DFT results

crystal  space group  system  method  remark  result
GeAsSe  #52  uniaxially strained by +0.75% along [010]  HSE06+D3(BJ)  -  calculated energy gap 2.35 eV
Li₃AgBr₃I  #8  -  PBEsol  -  electron effective mass 0.35 m_e
pyrite-type GeN₂  -  +1.5% biaxial strain parallel to (001), zero out-of-plane strain  HSE06  -  calculated minimum direct band gap 3.957 eV
PdAl₂F₆  #225  -  WC  -  calculated minimum direct band gap 0.361 eV
low quartz (SiO₂)  -  pressurized to 12 GPa  r2SCAN  -  volume change -17.25 %
Cs₂MoOBr₅  #107  -  r2SCAN  -  formation energy from the elements -1.67 eV/atom
ZrTi₃N₄  #139  -  r2SCAN  -  formation energy from the elements -1.89 eV/atom
ScGaN₂  #8  uniaxially strained by -1% along [010]  PBEsol  -  E_strained − E_unstrained 0.751 meV/atom; uniaxial normal stress (compression negative) -1.964 GPa
Hg₃ZnSe₄  #160  biaxial ε∥ = +2%, (112̄0) plane  SG4  without LO-TO splitting  highest phonon wavenumber at q = 0 (without LO–TO splitting) 205 cm-1
Y₃Au₂In  #123  biaxial ε∥ = -2%, (100) plane  PET-OMat-S (machine-learned potential)  without LO-TO splitting  highest phonon wavenumber at q = 0 (without LO–TO splitting) 166 cm-1
Cu₂InGaO₄  #10  -  r2SCAN  -  ρ_calc 6.325 g/cc; average nearest-neighbor distance 1.900 Å; lattice parameter along the a axis 5.469 Å; cell parameter along the b axis 3.136 Å; unit-cell edge length c 6.043 Å; conventional unit-cell parameter β 107.9 °
MnZn3Te4  P-42m  +1.6% biaxial strain in the (110) plane  revM11  -  magnetic moment per atom 0.00 μB/atom